First-principles data

- aqueous [Si(C3H2O4)2(OH)(H2O)]⁻, octahedral, singlet, ligand bound by 4 carboxyl O; ligand, in any protonation state: malonate: B3LYP-D4/C-PCM with no outer waters shortest Si–ligand bond distance among the carboxyl O donors 1.768 Å, length of the longest silicon–carboxyl oxygen bond 1.791 Å, Si–OH bond length 1.690 Å, silicon–water bond length 1.945 Å